Relaxed structures from a DFT study of the aqueous cleavage of the Si-O bond of SiF3-OZr(OH)3 (a cluster model of a silicate of Zr) by HF; 3 further explicit waters

They can include metastable forms and fragments. Learned potentials proposed many of the starting structures.

The reactants' complex (4 F, 10 H, 7 O, 1 Si and 1 Zr atoms, singlet), relaxed in B3LYP-D4 in a continuum of water:
23
pbc="F F F"
O 0.302 -2.944 0.241
Zr -0.433 -1.146 0.102
O -0.961 1.034 -0.298
O -2.332 -1.54 -0.301
O -0.657 -0.677 2.104
Si -1.012 0.432 3.149
F -0.837 -0.058 4.657
F -2.517 0.952 3.054
F -0.111 1.744 3.03
F 1.244 2.232 -0.524
O 1.608 -0.115 0.335
O 1.178 1.226 -2.92
O 0.183 -1.025 -2.046
H 0.941 -3.659 0.138
H -1.589 1.234 -1.009
H -3.087 -0.948 -0.418
H -0.166 1.652 -0.406
H 1.986 -0.141 1.228
H 1.61 0.855 0.045
H 0.588 -0.176 -2.426
H 1.293 1.702 -2.051
H 0.697 -1.769 -2.398
H 2.069 1.136 -3.29

The products' complex (4 F, 10 H, 7 O, 1 Si and 1 Zr atoms, singlet), relaxed in B3LYP-D4 in a continuum of water:
23
pbc="F F F"
O 1.469 0.374 -1.046
Zr 0.58 1.919 0.422
O -1.372 0.925 -0.36
O 2.378 2.264 1.192
O 0.525 3.122 -1.167
Si -0.877 -2.966 -0.479
F -1.314 -2.941 -2.048
F -2.288 -3.785 -0.073
F 0.022 -4.226 0.026
F 0.558 -2.136 -0.883
O -0.527 2.954 1.699
O -1.267 -1.69 0.54
O 0.534 -0.007 1.654
H 1.128 -0.549 -1.005
H -1.475 -0.033 -0.152
H 3.268 1.991 0.933
H 0.915 3.02 -2.046
H -1.513 1.012 -1.316
H -1.476 3.105 1.809
H -2.074 -1.825 1.063
H 1.482 0.621 -1.984
H -0.064 -0.736 1.349
H 1.389 -0.412 1.871

An intermediate (4 F, 10 H, 7 O, 1 Si and 1 Zr atoms, singlet), relaxed in B3LYP-D4 in a continuum of water:
23
pbc="F F F"
O 1.72 0.223 -2.498
Zr 0.797 -0.593 -0.943
O 2.535 -0.724 0.48
O -0.812 -1.526 0.458
O 0.433 0.984 0.249
Si 0.298 1.697 1.697
F -0.299 0.904 2.999
F 0.776 3.242 1.926
F 1.886 1.183 2.191
F -1.296 2.271 1.373
O 1.196 -2.516 -1.311
O -2.707 0.384 -0.002
O -1.127 -0.252 -2.08
H 1.667 1.133 -2.821
H 2.471 -0.092 1.237
H -1.64 -0.988 0.492
H -3.668 0.431 0.112
H 1.231 -3.32 -0.776
H -2.326 1.149 0.483
H -1.082 -2.437 0.26
H 2.895 -1.565 0.803
H -1.863 0.061 -1.489
H -1.086 0.35 -2.84

An intermediate (4 F, 10 H, 7 O, 1 Si and 1 Zr atoms, singlet), relaxed in B3LYP-D4 in a continuum of water:
23
pbc="F F F"
O 2.844 1.306 -0.588
Zr 1.403 0.343 0.35
O -0.006 1.786 -0.702
O 2.389 -0.644 1.71
O -0.554 -0.569 0.706
Si -2.115 -1.104 -0.117
F -3.551 -1.546 -0.891
F -2.968 -0.524 1.232
F -1.955 -2.619 0.625
F -2.228 0.485 -0.832
O 0.925 1.842 1.969
O -1.141 -1.65 -1.49
O 1.262 -1.078 -1.281
H 2.916 1.795 -1.419
H 0.277 2.186 -1.539
H 2.45 -1.009 2.601
H -0.62 -0.782 1.65
H 0.971 1.58 2.904
H 0.168 2.444 1.877
H -1.509 -1.387 -2.345
H -0.916 1.408 -0.836
H 0.259 -1.369 -1.459
H 1.699 -0.893 -2.127

An intermediate (4 F, 10 H, 7 O, 1 Si and 1 Zr atoms, singlet), relaxed in B3LYP-D4 in a continuum of water:
23
pbc="F F F"
O 1.702 -2.279 -0.773
Zr 1.372 -0.557 0.119
O 0.256 -1.093 1.755
O 3.088 -0.237 1.049
O -0.676 -0.277 -0.747
Si -2.317 0.341 -0.367
F -1.581 1.674 0.428
F -3.821 0.849 0.175
F -2.416 1.205 -1.799
F -2.978 -1.038 -1.072
O 2.045 0.361 -1.89
O -2.172 -0.612 1.258
O 1.022 1.687 0.395
H 1.834 -2.681 -1.641
H 0.577 -0.995 2.664
H 3.431 0.459 1.626
H -0.724 -0.831 -1.543
H 1.961 -0.177 -2.695
H 1.741 1.254 -2.123
H -2.636 -0.203 2.006
H -1.204 -0.827 1.559
H 0.053 1.879 0.45
H 1.443 2.1 1.166

An intermediate (4 F, 10 H, 7 O, 1 Si and 1 Zr atoms, singlet), relaxed in B3LYP-D4 in a continuum of water:
23
pbc="F F F"
O -1.01 1.597 -2.233
Zr 0.076 0.506 -0.987
O -1.704 0.322 0.479
O 1.686 0.186 -2.107
O 0.666 1.856 0.343
Si 0.758 2.616 1.779
F 2.218 3.395 1.418
F 1.481 1.893 3.062
F 0.054 4.08 2.002
F -0.741 1.907 2.335
O -0.956 -1.369 -1.774
O 0.115 -3.467 -0.462
O 0.949 -1.055 0.495
H -1.857 2.058 -2.169
H -1.987 -0.559 0.772
H 2.561 -0.166 -1.893
H -1.492 0.846 1.29
H -0.684 -2.237 -1.379
H -1.924 -1.377 -1.846
H 0.752 -0.93 1.437
H 0.743 -2 0.29
H -0.436 -4.054 0.081
H 0.734 -4.049 -0.932

An intermediate (4 F, 10 H, 7 O, 1 Si and 1 Zr atoms, singlet), relaxed in B3LYP-D4 in a continuum of water:
23
pbc="F F F"
O 2.59 -1.14 -1.06
Zr 1.617 0.447 -0.348
O 3.072 1.351 0.64
O 1.461 1.643 -1.919
O -0.305 -0.707 -1.129
Si -1.98 -0.548 -1.292
F -2.906 -0.409 0.048
F -1.801 1.132 -1.336
F -2.716 -0.496 -2.742
F -2.151 -2.22 -1.255
O -0.033 1.714 0.614
O -1.245 0.092 2.424
O 1.093 -0.864 1.472
H 2.307 -1.846 -1.658
H 3.579 1.114 1.429
H 0.869 1.67 -2.681
H -0.042 -1.643 -1.13
H -0.746 1.873 -0.037
H -0.488 1.317 1.397
H -2.048 -0.18 1.946
H -1.503 0.204 3.352
H 0.23 -0.682 1.924
H 1.145 -1.824 1.339

An intermediate (4 F, 10 H, 7 O, 1 Si and 1 Zr atoms, singlet), relaxed in B3LYP-D4 in a continuum of water:
23
pbc="F F F"
O -1.129 -1.261 -0.711
Zr 0.248 -0.245 0.819
O 1.32 -1.986 0.405
O 1.138 0.268 2.488
O 1.02 1.03 -0.447
Si 1.024 2.206 -1.597
F 1.55 3.696 -1.144
F -0.588 2.724 -1.135
F 2.613 1.821 -2.103
F 0.25 -3.56 -0.984
O -1.261 -1.303 2.197
O 0.423 1.969 -3.135
O -1.448 1.242 0.807
H -2.093 -1.226 -0.607
H 2.046 -2.293 0.969
H 1.115 -0.007 3.414
H 0.813 -2.909 -0.337
H -1.425 -0.948 3.086
H -2.123 -1.585 1.848
H -0.89 -2.183 -0.964
H 1.099 1.68 -3.764
H -1.319 1.891 0.068
H -2.382 0.978 0.827
